DFT results

When VMnIrNi in Pmmm (-2% uniaxial strain along [100]) is calculated with optB88-vdW (remark: doubtful), the net moment is 0.4 μB/atom.
We ran RPA@PBEsol on MoTiAl2 in P4/mmm, #123 (remark: doubtful: it includes the strain energy of another functional's geometry) and found that its energy of formation is -0.3 eV/atom.
When ScAgZnAl in F-43m, #216 (+2% biaxial strain in the (001) plane) is calculated with DFT (PBEsol), the mean Fermi velocity is 7.563 10⁵ m/s, the energy relative to the unstrained cell is 3.008 meV/atom and the mean in-plane stress, positive in tension is 1.738 GPa.
When V2Co3 in Immm, #71 (at 12 GPa) is calculated with PET-OMAD-S (machine-learned potential), the lowest optical phonon at the zone centre (negative if imaginary) is 121.3 cm⁻¹.
When CuInZrSe3 in P21/m, #11 is calculated with r2SCAN meta-GGA, the calculated smallest direct gap is 0.416 eV.
When GaB4As3PSb in P1, #1 (-2.4% uniaxial strain along [100], other dimensions held) is calculated with SG4, the energy relative to the unstrained cell is 6.335 meV/atom and the uniaxial stress, positive in tension is -5.502 GPa.
When Y2AuZn in Pm, #6 is calculated with DFT (PBEsol), the Poisson's ratio (Hill average) is 0.345, the longitudinal speed of sound in a polycrystal is 3.666 km/s, the transverse speed of sound in a polycrystal is 1.785 km/s and the elastic Debye temperature is 211.0 K.
We ran PET-MAD-S 1.6 (machine-learned potential) on HfTiAl2 in P4/mmm, #123 (+3% shear strain between [001] and [110]) and found that its energy relative to the unstrained cell is 5.176 meV/atom and its shear stress is 3.210 GPa.
We ran DFT-LDA on Rb2LiBi in Cmcm, #63 (-2% biaxial strain in the (001) plane) and found that its calculated band gap is 0.5 eV.
We ran r2SCAN meta-GGA on K3Ag3Sb2 in R-3m, #166 and found that its density is 4.566 g/cm³, its mean distance to the nearest neighbour is 3.081 Å, its lattice constant a is 6.153 Å, its lattice constant c is 22.78 Å and its mean distance from the K site to its first shell of neighbours is 3.848 Å.
When 2H-silicon is calculated with B3LYP, the calculated smallest direct gap is 2.322 eV. Measurements on Si (Fd-3m) find a smallest direct gap of 3.4 eV (298 K, at Γ).
We ran CAM-B3LYP on Rb2CdZnF6 in Fm-3m and found that its bulk modulus is 72 GPa.
We ran DFT (PBEsol) on BaLiCuSi in R3m, #160 and found that its resistivity times mean free path, ρλ (mean over directions) is 22.10 10⁻¹⁶ Ω m², its resistivity times mean free path, ρλ (in the basal plane) is 18.12 10⁻¹⁶ Ω m², its resistivity times mean free path, ρλ (along c) is 39.41 10⁻¹⁶ Ω m², its Poisson's ratio (Hill average) is 0.283, its longitudinal speed of sound in a polycrystal is 4.091 km/s and its transverse speed of sound in a polycrystal is 2.249 km/s.
We ran r2SCAN meta-GGA on In2SnTe5 in P1, #1 and found that its highest zone-centre vibration of the computed cell is 182.6 cm⁻¹.
When CoAsO4 in C2/m, #12 is calculated with HSE06+D3(BJ), the mean electron mass is 1.11 m_e.
We ran r2SCAN meta-GGA on KTlGeCl6 in F-43m, #216 (on the lattice of CsKGeCl6) (remark: without LO-TO splitting) and found that its top optical phonon is 304 cm-1.